PBEsol predicts that Ta3Ni intermetallic in P4/mmm has a volume of 15.9 Å³/atom. DD-RSH-CAM gives F1 H1 O1 in P212121 a calculated bandgap energy of 12.09 eV. HSE06 gives ordered Ba0.5Sr0.5MgSi0.75Ge0.25 in I4mm a volume of 27.3 Å³/atom. r2SCAN gives I1 La1 N2 Th1 in P21/m (P = 2 GPa) a volume of 25.1 Å³/atom. PET-OMat-S (machine-learned potential) predicts that Sr4CuAu intermetallic in P4/mmm has a second-order elastic constant C11 of 29.46 GPa, a second-order elastic constant C12 of 28.19 GPa, a second-order elastic constant C13 of 10.18 GPa, a second-order elastic constant C33 of 47.33 GPa and a second-order elastic constant C44 of -3.98 GPa. optPBE-vdW gives RuCuNiAl3 intermetallic in P3m1 a volume of 13.1 Å³/atom. r2SCAN gives TlCu3Se2 (thallium copper selenide) in C2/m an enthalpy of formation of -0.24 eV atom⁻¹. r2SCAN gives C1 Ge5 Sn2 in Cmm2 (+0.8% biaxial strain parallel to (100)) a lowest optical phonon frequency at Γ (imaginary shown as negative) of 69.10 cm⁻¹. r2SCAN gives Nb2Fe intermetallic in P-3m1 (constrained to the Nb2Ru lattice) a mean distance to the closest neighbouring atom of 2.728 Å and a Fe-site bond length averaged over the 8 nearest neighbours of 2.765 Å. r2SCAN predicts that Zr6AuP2 (zirconium gold phosphide) in P-62m has a calculated bandgap energy of 0.00 eV. MACE-MPA-0 (machine-learned potential) gives Zr6PdSb in Pm-3 a bulk modulus B of 104 GPa. WC gives W3TiSi8 in P4/mmm a density of electronic states g(E) within roughly 0.4 eV on either side of the Fermi level of 0.224 states/eV per atom. BEEF-vdW predicts that CaMgAgAuZn in C2221 has a volume of 22.5 Å³/atom. PBEsol+SOC gives SrLa2Ga3 intermetallic in P4/mmm a density of electronic states g(E) within roughly 0.2 eV on either side of the Fermi level of 0.693 states/eV per atom. PBEsol predicts that iridium monosilicide (IrSi) in P4/nmm (remark: doubtful) has a mean Fermi speed of 4.386 10⁵ m/s. r2SCAN gives Br5 Mo1 Na2 O1 in I4mm (remark: not the ground state; doubtful: it relaxed to a cell whose proportions differ from the given one's by over 8%) a conduction-band effective mass of 1.66 m_e. PET-OMat-S (machine-learned potential) gives Ti2AgAl3 intermetallic in Cmmm an enthalpy of formation of -0.33 eV atom⁻¹. r2SCAN gives ordered In0.5Al2.5N2P in R3 a calculated density of 3.382 g/cc, a mean distance to the closest neighbouring atom of 1.969 Å, a lattice parameter along the a axis of 5.950 Å, a cell length c of 17.66 Å and a P-site bond length averaged over the 4 nearest neighbours of 2.348 Å. PET-OMAD-S (machine-learned potential) gives ordered Mg0.2Cd0.8Se in I-4m2 a second-order elastic constant C44 of 20.68 GPa, a VRH Poisson's ratio of 0.371, a polycrystalline longitudinal elastic wave velocity vl of 3.627 km s⁻¹, a shear sound speed (polycrystalline) of 1.641 km s⁻¹ and a θD from elastic constants of 182.0 K. EV93 predicts that MgBi2O6 (magnesium bismuth oxide) in P-31m has a conduction-band effective mass of 0.22 m_e. PBEsol predicts that Sc3Pt2Ga intermetallic in P4/mmm has an enthalpy of formation of -1.04 eV atom⁻¹. r2SCAN predicts that Mg5ZnO6 in Amm2 has a volume of 11.0 Å³/atom. HSE06 predicts that Lu3Zn2Ga intermetallic in P4/mmm has a calculated bandgap energy of 0.00 eV. LDA predicts that LuZr3In2 intermetallic in P-3m1 has an enthalpy of formation of -0.31 eV atom⁻¹. PBEsol predicts that ordered In0.5Ga0.25Al0.25Sb0.75P0.25 in Cm has a calculated bandgap energy of 0.00 eV. PBEsol gives ordered Cd0.5Zn0.5S in P3m1 an enthalpy of formation of -0.69 eV atom⁻¹. LDA predicts that ScTi2InC (scandium titanium indium carbide) in P4/mmm has a volume of 15.4 Å³/atom. PBEsol gives ordered RbLiTe0.25Se0.75 in I4mm a conduction-band effective mass of 0.25 m_e. HSE06 predicts that Fe2CoNi3 intermetallic in P2/m (constrained to the Fe2CoPt3 lattice) (remark: doubtful: the cell isn't fully relaxed) has a calculated bandgap energy of 0.00 eV. PBEsol predicts that YScNi2Al4 intermetallic in Amm2 has a lowest optical phonon frequency at Γ (imaginary shown as negative) of 144.6 cm⁻¹, an electron-phonon coupling constant λ of 0.302 and a mean free path le of conduction electrons at 300 K of 8.012 nm. rigid-ion Morse (force field) gives Ca2 Ge1 O6 Ti1 in Fm-3m a bulk modulus B of 196 GPa. r2SCAN gives As3 B1 Ga2 In1 P1 in Cm a calculated density of 5.141 g/cc, a mean distance to the closest neighbouring atom of 2.268 Å, a lattice parameter along the a axis of 13.00 Å, a unit-cell edge length b of 3.885 Å, a cell length c of 6.752 Å and a conventional-cell β of 99.39 °.